Calculated properties

compound	space group	case	functional	average nearest-neighbor distance ⟨dNN⟩ [Å]	vertical distance between the film's topmost and bottommost nuclei [Å]	min. internuclear distance [Å]
monoclinic Al4CuPt	No. 12	(001) face, 7.0 Å thick layer	DFT-r2SCAN	2.454	5.781	2.420